First-principles data

1. MgZr2Mo in P4/mmm, (110) surface, 9.6 Å film: vdW-DF-cx work function 4.27 eV
2. Ca2Cu4Zn3Al in P-4m2, neutral point defect V_{Ca}, 30-atom cell, from the pure elements: SOGGA11 (remark: doubtful: it includes the strain energy of another functional's geometry) formation energy 2.70 eV
3. HfRh2Al5 in I4/mmm: hybrid DFT (HSE06) density of states within about 0.4 eV of the Fermi level 0.307 states/eV per atom
4. Au2Ga5, (001) film, about 10 Å thick (on the ordered crystal's own axes), with Hg for the outermost Au: HISS work function 4.27 eV
5. TaWMo2N4 in P-3m1, neutral Ta vacancy, 32-atom cell: hybrid DFT (HSE06) density of states within about 0.4 eV of the Fermi level 0.321 states/eV per atom
6. PdAl in P213, W substituting for Pd, 1 in 16: DFT-PBEsol density of states within about 0.4 eV of the Fermi level 0.345 states/eV per atom
7. SrPdGa2 in R-3m, (11-20)-oriented surface, 6.5 Å film: DFT (r2SCAN) work function 3.69 eV
8. MgScPd4Sn2 in R-3m: hybrid DFT (HSE06) density of states within about 0.2 eV of the Fermi level 0.343 states/eV per atom
9. PdNiGe in P-62m: DFT (r2SCAN) density of states within about 0.2 eV of the Fermi level 0.279 states/eV per atom
10. MnFe4Co in P3m1: DFT (r2SCAN) lattice constant a 2.438 Å, lattice constant c 11.61 Å
11. Ti3O4 in Fmmm: r2SCAN+rVV10 density of states within about 0.4 eV of the Fermi level 0.368 states/eV per atom
12. TeP2O6F2 in P-3, 2D form, 1 layer: r2SCAN+rVV10 electron affinity 3.01 eV
13. ScZrBi in I4/mmm, neutral point defect Bi_{i}, 30-atom cell: DFT-PBEsol density of states within about 0.4 eV of the Fermi level 0.774 states/eV per atom
14. HoCoIn5 in P4/mmm, point defect Ni_{Co}, 1 in 4: TASK (remark: doubtful) density of states within about 0.4 eV of the Fermi level 0.496 states/eV per atom
15. Ba2SrLu4O9 in R3: MACE-MPA-0 (machine-learned potential) formation energy -3.44 eV per atom
16. VPd3Au12 in P4/mmm, point defect Cu_{Pd} (site 2 of 2), 1 in 6: DFT (r2SCAN) density of states within about 0.4 eV of the Fermi level 0.434 states/eV per atom, spin polarisation near the Fermi level 24.03 %, net spin moment of the cell 6.249 μB, largest spin moment on one atom 2.647 μB